First-principles data

Ru2MgSb [Fm-3m] by r2SCAN+rVV10 => net magnetic moment 0.00 μB/atom
Ca2SrP2(10-11) surface [P-3m1] by r²SCAN => surface energy 0.57 J/m2
Zn5Ba3 [P6_3/mmc] by r2SCAN+rVV10 => net magnetic moment 0.00 μB/atom
Cu2ErGe2(103) surface [I4/mmm] by RPBE => adsorption energy of H by RPBE 0.22 eV, adsorption energy of S by RPBE -1.38 eV, adsorption energy of H less that of S by RPBE 1.60 eV
scheelite-type yttrium orthovanadate [I4_1/a], F interstitial (F_i) by r²SCAN (remark: with the framework broken) => binding energy of one added F atom -0.40 eV
Sn16Zn7MgO40 [Fmm2] by r2SCANh => net magnetic moment 0.00 μB/atom
tetragonal erbium phosphate by HSE06 (remark: 4f levels left out) => theoretical least direct gap 8.10 eV, theoretical band gap with spin-orbit coupling 8.09 eV
Ga2AgAsSe2 [I-4m2] by a search for surface states (r2SCAN+rVV10) => theoretical reach of empty surface states into the gap 0.00 eV, theoretical reach of filled surface states into the gap 0.00 eV, theoretical part of the gap that surface states fill 0.00 eV